Calculated properties

When YScGe₂O₇ (space group C2) is calculated with r2SCAN, the me* (DOS) is 0.49 m₀, the conduction band effective density of states Nc at 300 K is 8.7e+18 cm⁻³, the splitting between the lowest and second-lowest conduction bands is 0.81 eV, the effective mass of a hole (m*h) is 2.6 m₀, the DOS effective mass m*_DOS (holes) is 4.1 m₀ and the VB effective density of states at 300 K is 2.1e+20 cm⁻³.